First-principles data

At the DFT (r2SCAN) level, 3C-SiC (F4̄3m, No. 216) shows a mass per unit volume of 3.22 g/cc, a signed distance to the hull of all other phases (positive above) of -294 meV per atom and an atomization energy per atom of 6.44 eV per atom. Experiment gives it a density of 3.21 g/cm³ (3C) and a cohesive energy of 6.34 eV per atom (β (cubic)). According to r2SCAN+U+rVV10, calcium copper oxide (CaCu₃O₄) (Pm3̄n, No. 223) has a mass per unit volume of 5.76 g/cc and a signed distance to the hull of all other phases (positive above) of -15 meV per atom. At the r2SCAN+D4 level, Bi6MoO9Cl6 (C2/m) shows a mass per unit volume of 7.18 g/cc and a signed distance to the hull of all other phases (positive above) of 32 meV per atom. At the DFT (r2SCAN) level, GaAl3O6 (Pc) shows a mass per unit volume of 4.67 g/cc, a signed distance to the hull of all other phases (positive above) of 12 meV per atom and an atomization energy per atom of 6.06 eV per atom. According to DFT (r2SCAN), thulium silver chloride (TmAg₃Cl₆) (R3̄, No. 148) has a mass per unit volume of 4.73 g/cc and a signed distance to the hull of all other phases (positive above) of 11 meV per atom. According to DFT (r2SCAN), GeTa2O6 (C2/c) has a mass per unit volume of 7.77 g/cc and an atomization energy per atom of 6.78 eV per atom. At the DFT (r2SCAN) level, lutetium aluminum oxide (LuAlO₃) (P6₃/mmc, No. 194) shows a mass per unit volume of 7.31 g/cc and an atomization energy per atom of 6.79 eV per atom. In the lab, LuAlO3 (perovskite, Pnma) shows a density of 8.34 g/cm³ (single crystal). According to r2SCAN+rVV10, potassium thulium zirconium selenide (KTmZrSe₄) (Pnma, No. 62) has a mass per unit volume of 5.52 g/cc and a signed distance to the hull of all other phases (positive above) of 23 meV per atom. According to DFT (r2SCAN), GdAl₂₃Si₆O₄₈ (Pm, No. 6) has a mass per unit volume of 3.80 g/cc, a signed distance to the hull of all other phases (positive above) of 80 meV per atom and an atomization energy per atom of 6.40 eV per atom. According to r2SCAN+rVV10, calcium carbide (CaC₂) (R3̄m, No. 166) has a mass per unit volume of 2.57 g/cc, a signed distance to the hull of all other phases (positive above) of 403 meV per atom, an atomization energy per atom of 5.72 eV per atom and a D(EF) of 0.22 per eV per atom. As measured, CaC2 (tetragonal, I4/mmm) has a density of 2.22 g/cm³ (298 K). At the r2SCAN+rVV10 level, AuAlTe2 (I-42d) shows a mass per unit volume of 6.73 g/cc and an atomization energy per atom of 3.44 eV per atom. At the DFT (r2SCAN) level, Ir6Pt2B8IBr2 (P-1) shows a mass per unit volume of 8.64 g/cc, a signed distance to the hull of all other phases (positive above) of 39 meV per atom, an atomization energy per atom of 5.92 eV per atom and a D(EF) of 0.08 per eV per atom.